Computed values

tetragonal AgTi₂ in I4/mmm, tetragonal by HSE06 hybrid DFT => density of electronic states g(E) within roughly 0.2 eV on either side of the Fermi level 0.378 states/eV per atom, average vF 5.371 10⁵ m/s
(11-20) rhombohedral GaCu₄Te₅ surface in R3m, rhombohedral, 4.2 Å film by r2SCAN meta-GGA (remark: doubtful) => density of electronic states g(E) within roughly 0.2 eV on either side of the Fermi level 0.537 states/eV per atom
(100) monoclinic Ni₂Co₃Fe₂ surface in C2/m, monoclinic, 3.8 Å film by r2SCAN meta-GGA => density of electronic states g(E) within roughly 0.2 eV on either side of the Fermi level 0.812 states/eV per atom, spin polarisation in the vicinity of the Fermi level -62.33 %, largest local spin magnetic moment μ_spin 3.222 Bohr magnetons
CuSn2 in Fm-3m, (111) surface, 14.8 Å film by HSEsol (remark: doubtful) => density of electronic states g(E) within roughly 0.2 eV on either side of the Fermi level 0.402 states/eV per atom
(101) tetragonal ScY₃Mg₂ surface in P4/mmm, tetragonal, 7.0 Å film by DFT (PBEsol) => density of electronic states g(E) within roughly 0.2 eV on either side of the Fermi level 1.570 states/eV per atom
Cu2STe in I-42d by r2SCAN-L => density of electronic states g(E) within roughly 0.2 eV on either side of the Fermi level 0.727 states/eV per atom
Hf2NiP in P21/m, (010) surface, 3.6 Å film by MS0 => density of electronic states g(E) within roughly 0.2 eV on either side of the Fermi level 1.018 states/eV per atom
Sr2Ag2In in C2/c, (010) surface, 12.2 Å film by r2SCAN meta-GGA => density of electronic states g(E) within roughly 0.2 eV on either side of the Fermi level 0.696 states/eV per atom
(001) orthorhombic Cu₆Au₅Pt surface in Immm, orthorhombic, 17.7 Å film by HSE03 => density of electronic states g(E) within roughly 0.2 eV on either side of the Fermi level 0.223 states/eV per atom
BaNiGe in Cmce, (001) surface, 7.7 Å film by r2SCAN meta-GGA => density of electronic states g(E) within roughly 0.2 eV on either side of the Fermi level 0.729 states/eV per atom
Pd2Au6Al in C2/m, (110) surface, 8.7 Å film by HSE12s => density of electronic states g(E) within roughly 0.2 eV on either side of the Fermi level 0.328 states/eV per atom
Heusler InCu₂Y by r2SCAN-L => density of electronic states g(E) within roughly 0.2 eV on either side of the Fermi level 0.354 states/eV per atom, average vF 6.834 10⁵ m/s
TiPd8 in I4/mmm, (001) surface, 5.8 Å film by BLYP => density of electronic states g(E) within roughly 0.2 eV on either side of the Fermi level 0.836 states/eV per atom
TaTi4C5 in I4/m by MS-B86bl => density of electronic states g(E) within roughly 0.2 eV on either side of the Fermi level 0.203 states/eV per atom
(010) orthorhombic MoPAs surface in Cmc2₁, orthorhombic, 11.5 Å film by DFT-LDA => density of electronic states g(E) within roughly 0.2 eV on either side of the Fermi level 0.348 states/eV per atom
Ag₂Au₈Sc, (100)-oriented film, about 14 Å thick (on the ordered crystal's own axes), with Cu for the outermost Ag by HSE06 hybrid DFT (remark: doubtful) => density of electronic states g(E) within roughly 0.2 eV on either side of the Fermi level 0.223 states/eV per atom
(110) tetragonal AgPd₂Ca₃ surface in P4/mmm, tetragonal, 5.0 Å film by HISS => density of electronic states g(E) within roughly 0.2 eV on either side of the Fermi level 0.443 states/eV per atom
Ti2ZnO in Cmcm, (001) surface, 4.1 Å film by r2SCAN meta-GGA => density of electronic states g(E) within roughly 0.2 eV on either side of the Fermi level 0.918 states/eV per atom
(10-10) trigonal Al₂Pt₂MgCa surface in P-3m1, trigonal, 7.6 Å film by DFT (PBEsol) => density of electronic states g(E) within roughly 0.2 eV on either side of the Fermi level 0.452 states/eV per atom
GdP (gadolinium phosphide), (001)-oriented film, about 8 Å thick, with Y for the outermost Gd by DFT (PBEsol) => density of electronic states g(E) within roughly 0.2 eV on either side of the Fermi level 0.089 states/eV per atom, spin polarisation in the vicinity of the Fermi level 23.39 %, largest local spin magnetic moment μ_spin 6.796 Bohr magnetons
(001) cubic PdSbF₆ surface in Fm-3m, cubic, 12.5 Å film by HSE06 hybrid DFT (remark: doubtful: the cells may be in different spin or electronic states, so their differences needn't come from the stated change) => density of electronic states g(E) within roughly 0.2 eV on either side of the Fermi level 0.365 states/eV per atom
(001) orthorhombic V₂TaSi₆ surface in C222, orthorhombic, 6.4 Å film by r2SCAN+SOC => density of electronic states g(E) within roughly 0.2 eV on either side of the Fermi level 0.786 states/eV per atom
Sc2AsSe, (11-20) film, about 10 Å thick ({110} on the underlying cubic axes), with Bi for the outermost Sc by DFT (PBEsol) => density of electronic states g(E) within roughly 0.2 eV on either side of the Fermi level 0.310 states/eV per atom
Ir4CuAl5 in P4/mmm, (110) surface, 4.2 Å film by SOGGA => density of electronic states g(E) within roughly 0.2 eV on either side of the Fermi level 0.580 states/eV per atom